Simulation summary

Calculations on SbFeO₃ (R3c) with PBEsol+DMFT (remark: not the ground state) yield a largest long-lived d-shell local moment in the paramagnetic state of 4.708 μB and a maximum instantaneous local moment of a d shell of 4.734 μB.

With HSE06, we obtain for half-Heusler TiPtGe (F4̄3m) ((110) in-plane biaxial strain of +2.4%) (remark: doubtful) an effective mass of electrons of 2.12 m0.

With GGA-PBEsol, we obtain for La2RhPt3Ge4 (P-4m2) a formation energy per atom of -0.98 eV/atom.

Calculations on C₆H₂B₂Cl₂Se₄ (P1̄) with r2SCAN+D3(BJ) yield a calculated minimum direct band gap of 3.258 eV.

With vdW-DF2, we obtain for the Fe-Co compound Fe₇Co (I4/mmm) a density of states within about 0.2 eV of the Fermi energy of 0.888 states/eV per atom, a spin polarization around the Fermi energy of 24.72 % and a largest local magnetic moment (spin contribution) of 2.460 μB.

With TASK, we obtain for the sodium lithium tantalum oxide Na₂Li₂TaO₄ (C2/m) a density of states within about 0.2 eV of the Fermi energy of 0.200 states/eV per atom.

With r²SCAN, we obtain for Ga2S3 (Cm) (remark: doubtful) a harmonic average of the effective mass of holes over crystal directions of 1.114 m0.

Calculations on the strontium magnesium silver silicide SrMg₂AgSi (I4mm) with SevenNet-0 (machine-learned potential) yield an elastic stiffness coefficient c44 of 16.86 GPa, a Poisson's ratio (Voigt–Reuss–Hill average) of 0.323, a longitudinal sound velocity vl (polycrystalline) of 4.069 km s⁻¹, a transverse sound velocity vt of the polycrystalline aggregate of 2.081 km s⁻¹ and an elastic-constant Debye temperature TD of 240.0 K.

With GGA-PBEsol, we obtain for the molybdenum chromium antimonide MoCrSb₄ (Cm) ((001) in-plane biaxial strain of -1.2%) a magnetization M of 0.00 μB per atom.

With MS2, we obtain for H8N2ClF (F-43m) a V/N of 7.9 Å³/atom.

With GGA-PBEsol, we obtain for the Fe-Pt-Pd-Ni compound Fe₅Pt₂PdNi₂ (P4/mmm) ((100) in-plane biaxial strain of -1.2%) a density of states within about 0.2 eV of the Fermi energy of 0.731 states/eV per atom, a spin polarization around the Fermi energy of -49.29 %, a largest local magnetic moment (spin contribution) of 2.736 μB and a mean in-plane stress σ∥ (positive = tensile) of -5.420 GPa.

With revTPSS, we obtain for Al2Ga3As5 (Imm2) (remark: doubtful: it includes the strain energy of another functional's geometry) a formation energy per atom of -0.37 eV/atom.

With TASK, we obtain for CH4 (I-43m) (at 0.5 GPa) a calculated band gap of 11.37 eV.

Calculations on ordered RhPdSb₀.₅As₀.₅ (P4mm) (-2% axial strain in the [110] direction) with HSE06 yield a calculated band gap of 0.00 eV.

With LDA, we obtain for the barium nickel fluoride BaNiF₆ (R3̄m) an effective mass of electrons of 1.76 m0.

With GGA-PBEsol, we obtain for the indium gallium arsenide In₂GaAs₃ (C2/m) a minimum first-shell coordination distance d_min of In of 2.760 Å and a first-shell In bond distance (max.) of 3.277 Å.

Calculations on MgGa₂GeN₄ (Pmm2) with GGA-PBEsol yield a bulk modulus K of 165 GPa.

Calculations on the Co-Cu compound Co₇Cu (Fm3̄m) with WC yield a magnetization M of 1.42 μB per atom.

Calculations on the Fe-Pt-Ni compound Fe₅Pt₄Ni (P4/mmm) (+1.5% axial strain in the [001] direction) with GGA-PBEsol (remark: doubtful) yield a strain energy per atom of 2.072 meV/atom.

With r2SCAN+D3(BJ), we obtain for UO2H2 (R-3m) a calculated density of 6.111 g cm⁻³, a mean nearest-neighbor separation of 1.957 Å, an a of 3.938 Å, a unit cell dimension c of 16.52 Å and an average distance from the H site to its 6 nearest neighbors of 2.273 Å.

With GGA-PBEsol, we obtain for the hafnium iron silicide Hf₂FeSi (Amm2) a formation energy per atom of -0.61 eV/atom.

Calculations on a sheet of Mo2S3Te with r²SCAN yield a mean nearest-neighbor separation of 2.455 Å, a vertical height h between the lowest and highest atoms of 3.479 Å, an a of 3.274 Å, a b lattice parameter of 5.636 Å and an average distance from the Mo site to its 6 nearest neighbors of 2.488 Å.

With r2SCAN+SOC, we obtain for the lithium mercury bromide Li₂HgBr₄ (Aem2) a formation energy per atom of -1.31 eV/atom.

With GGA-PBEsol, we obtain for the lead mercury sulfide PbHgS₂ (P4/mmm) a formation energy per atom of -0.29 eV/atom.

Calculations on U₂PN₂ (I4/mmm) with GGA-PBEsol yield a V/N of 15.0 Å³/atom.

With LDA, we obtain for Ti3PtAu2 (P4/mmm) (on the lattice of Sc3PtAu2) a density of states within about 0.2 eV of the Fermi energy of 1.717 states/eV per atom.

Calculations on Lu₂Ge₂O₅ (P3̄m1) (constrained to the Sc₂Ge₂O₅ lattice) with LDA yield an effective mass of electrons of 0.55 m0.

With MACE-MPA-0 (machine-learned potential), we obtain for the barium manganese molybdenum oxide Ba₂MnMoO₆ (Fm3̄m) a bulk modulus K of 115 GPa.

With HLE16, we obtain for Na2CdZnF6 (Fm-3m) a calculated minimum direct band gap of 6.086 eV.

Calculations on W3Se2Te4 (P3m1) with r2SCAN+rVV10 yield a harmonic average of the effective mass of holes over crystal directions of 0.632 m0.

Calculations on the Sr-Ca-La-Ni compound Sr₂CaLaNi₈ (R3m) (P = 4 GPa) with GGA-PBEsol yield a V/N of 15.1 Å³/atom.

With r²SCAN, we obtain for the lanthanum yttrium indium oxide LaYIn₂O₆ (P4/mmm) (remark: doubtful) a harmonic average of the effective mass of holes over crystal directions of 0.652 m0.